DFT results

tetragonal MnNi2Pd (space group P4/mmm, no. 123) | r²SCAN (remark: without LO-TO splitting) | maximum zone-center phonon frequency (no LO-TO splitting) 268 cm⁻¹
orthorhombic SSeZr3 (space group Cmcm, no. 63) | PBEsol (remark: without LO-TO splitting) | maximum zone-center phonon frequency (no LO-TO splitting) 293 cm⁻¹
orthorhombic MoRu2W (space group Pmmm, no. 47) | PET-OMat-S (machine-learned potential) (remark: without LO-TO splitting) | maximum zone-center phonon frequency (no LO-TO splitting) 201 cm⁻¹
orthorhombic BaNiO2 (space group Cmcm, no. 63) | HSE06 (remark: without LO-TO splitting) | maximum zone-center phonon frequency (no LO-TO splitting) 611 cm⁻¹